crystal & space group & system & theory & remark & result \\
\hline
amorphous MoO3, OH coverage 4.1 nm⁻² (native MoOx model) & - & reaction O-[C6H11]* + MoO2Cl2 → O-MoO2Cl* + [C6H11]Cl at a full inhibitor layer of 3-hexyne (bound by hexyne + H* → C6H11*; 2.7 per nm²), less one molecule per cell,, cell footprint 1.46 nm² & r2SCAN+rVV10 & an unconfirmed saddle; one patch of a glass that a learned potential made & Bader charge of the reacting O atom at the transition state -1.00 e; Bader charge of the reacting C atom at the transition state 0.19 e; Bader charge of the reacting Mo atom at the transition state 2.42 e; Bader charge of the reacting Cl atom at the transition state -0.20 e \\
amorphous In-Zn oxide (In:Zn = 5:1) & - & Zn atom (bonded to 4 O; 3.80 Å from the defect) at interstitial H (charge +1; as a hydroxyl; nearest metals In at 2.4 Å, Zn at 2.5 Å, In at 2.6 Å, Zn at 2.9 Å and In at 3.2 Å) & LAK on r2SCAN geometries & such values missed their lab check; a learned potential made the glass & quadrupole coupling C_Q of ⁶⁷Zn 21.4 MHz \\
gaseous B(PH3) & - & name: (phosphine)boron & binary-encounter-Bethe (BEB) theory on Hartree-Fock orbitals with an ωB97M-V threshold & not checked against measurements; a ground state's spin is unsure & total electron-impact ionization cross section at 50 eV 7.52 Å²; total electron-impact ionization cross section at 70 eV 7.45 Å²; total electron-impact ionization cross section at 100 eV 6.85 Å²; total electron-impact ionization cross section at 200 eV 5.01 Å²; total electron-impact ionization cross section at 500 eV 2.77 Å²; total electron-impact ionization cross section at 1000 eV 1.63 Å² \\
CsK2 & P63/mmc & crystal structure from r2SCAN & r²SCAN & - & mean Fermi velocity 5.75 ×10⁵ m/s \\
AlMe2Cl adsorbed on α-cristobalite SiO2(101) with 4.9 OCH3 per nm² & - & coverage 0.61 per nm², reacted: split into AlCH3Cl (on O) and C2H6 (with CH3 from the surface, unbound), 1 Al-C bond opened & r2SCAN+rVV10 & not checked against measurements; counts from the monomer, though the vapour can be largely dimers; other products may be lower & reactive adsorption energy from the gas (negative if exothermic) -3.35 eV \\
gaseous InH2(NHMe)⁺ & - & doublet, cation of: dihydrido(methylamido)indium & ωB97X-D3(BJ) & - & zero-point energy 1.764 eV \\
NiSi & Pnma & interstitial S & r2SCAN + defect scattering theory & not checked against measurements; a host atom left its site as it relaxed & residual resistivity in the dilute limit (averaged over directions) 36.2 μΩ cm per at.%; residual resistivity in the dilute limit (along a) 31.1 μΩ cm per at.%; residual resistivity in the dilute limit (along b) 33.6 μΩ cm per at.%; residual resistivity in the dilute limit (along c) 44.0 μΩ cm per at.% \\
amorphous In-Ga-Zn oxide (In:Ga:Zn = 5:1:6) & - & H atom (neighbours In at 1.87 Å (which has 5 O), In at 1.90 Å (5 O); nearest O at 2.52 and 2.54 Å) at interstitial H (charge -1; as H on metal; nearest metals In at 1.9 Å, In at 1.9 Å, In at 2.8 Å, Zn at 3.0 Å and Zn at 3.2 Å) & LAK on r2SCAN geometries & such values missed their lab check, which had only other elements; a learned potential made the glass; usually not the lowest form at this charge & quadrupole coupling C_Q of ²H 0.077 MHz; field-gradient asymmetry η 0.03 \\
polar orthorhombic (Pca21) HfO2 with La on 3.12% of the cation sites, Al on 3.12% of the cation sites and compensating vacancies on 1.56% of the O sites & - & stress-free, one quasi-random Hf30LaAlO63 cell & HSE06 & not checked against measurements & lattice constant a 5.246 Å; lattice constant b 5.027 Å; lattice constant c 5.083 Å \\
SiH2Cl* on Si-terminated C54-TiSi2(111) & - & - & RPBE//rev-vdW-DF2 & the same calculation in rev-vdW-DF2 missed its lab check & formation energy (against SiH4(g), HCl(g) and H2(g)) -0.68 eV \\
a-InGaZnO (In:Ga:Zn = 2:1:1) & - & O atom (bonded to 2 In, 1 Ga and 1 Zn; 3.85 Å from the defect) at interstitial H (charge -1; as H on metal; nearest metals In at 1.8 Å, Ga at 2.4 Å, In at 2.6 Å, In at 3.2 Å and Zn at 3.4 Å) & LAK on r2SCAN geometries & such values missed their lab check; a learned potential made the glass; usually not the lowest form at this charge; includes a lasting rearrangement of the glass & quadrupole coupling C_Q of ¹⁷O 1.82 MHz \\
gas-phase reaction SiF3(NMe2) → SiF3 + NMe2 & - & - & a collision-limit estimate on CCSD(T)//PBE0-D3(BJ) & not checked against measurements & log10 of an upper bound on the high-pressure rate constant in s⁻¹ (200 °C) -29.9; log10 of an upper bound on the high-pressure rate constant in s⁻¹ (300 °C) -21.3; log10 of an upper bound on the high-pressure rate constant in s⁻¹ (400 °C) -15.3 \\
amorphous InGaZnO4 with 6.9 OH per nm² & - & Cl atom (bonded to Hf; accepting an H bond from O; Cl-Hf 2.54 Å; one of 3 alike) of intact adsorbed HfCl4, coverage 0.86 per nm² & PBEsol ΔSCF on r2SCAN+rVV10 geometries & not checked against measurements; one small patch, and a learned potential made the glass; the surface is metastable, as it has a lower form; a bond of the surface opens & core-level Cl 2p3/2 binding-energy shift (relative to Cl bonded to Hf in gaseous HfCl4) -3.40 eV \\
germanium incorporated at one aluminum lattice site in the surface plane of Al-terminated gamma-phase TiAl(110) & - & orientation given in four-atom-cell notation & r2SCAN+rVV10 on rescaled rev-vdW-DF2 geometries & the same calculation in rev-vdW-DF2 missed its lab check on pure metals; the slab may have a lower magnetic state & substitution energy (Ge taken from solid Ge, Al returned to solid Al) -0.63 eV; segregation energy (from the like site 5.5 Å deep, negative if this site is favored) -0.34 eV \\
amorphous In-Ga-Zn oxide (In:Ga:Zn = 1:2:1) & - & Ga atom (bonded to 5 O; 3.87 Å from the defect) at interstitial H (charge -1; as H on metal; nearest metals Zn at 1.5 Å, Ga at 2.1 Å, In at 3.3 Å, Zn at 3.4 Å and Ga at 3.5 Å) & HSE06 on r2SCAN geometries & such values missed their lab check; a learned potential made the glass; usually not the lowest form at this charge; includes a lasting rearrangement of the glass; the sign means little, as η is near 1 & quadrupole coupling C_Q of ⁷¹Ga 11.0 MHz \\
gas-phase dissociation Ni(CO)2(PMe3) → Ni(CO)(PMe3) + CO & - & - & ωB97M-V//ωB97X-D3(BJ) & not checked against measurements & bond dissociation energy at 0 K 1.36 eV \\